Simulation summary

H interstitial close to the Si(111)/SiO2 interface, 0.1 Å into the amorphous SiO2 from interface 2, bonded to 2 Si at charge +1, bonded to 1 Si at charge -1 / TASK (remark: one site in one model; the same calculation in HSE06 missed its lab check) / transition level above valence band of Si (+1/-1): 0.65 eV